an α-In2Se3-type monolayer of GaInSe2Te (Se-Ga-Te-In-Se from the bottom), the polar form is the one with its fourfold metal below, in a form with sixfold metals and the middle anion centred (AbCaB), on its own relaxed lattice
functional: LDA
remark: not checked against measurements; rough, as the gap is nearly or fully closed; the gap closes away from the polar form, so it's sensitive to the k-mesh
ΔE_tot w.r.t. the polar polymorph: 56.84 meV per 5-atom cell